DFT results

We ran ωB97M-V//r2SCAN+rVV10 on Ru(EtCp)2 adsorbed on bare amorphous InGaZnO4 (coverage 0.86 per nm², intact) (remark: not checked against measurements; one small patch, and a learned potential made the glass; a bond of the surface opens) and found that its adsorption energy (negative if bound) is -1.75 eV. We ran ωB97M-V//r2SCAN+rVV10 on (cyclopentadienyl)tris(dimethylamido)hafnium adsorbed on a full inhibitor layer of pivalic acid (bound by tBuCOOH + OH* → C5H9O2* + H2O; 2.8 per nm²) on a-SiO2 slab with 4.1 surface OH per nm² (1.45 nm² cell) (remark: not checked against measurements; one patch of a glass that a learned potential made; the slab has a lower form) and found that its molecular adsorption energy (negative if bound) is -1.07 eV.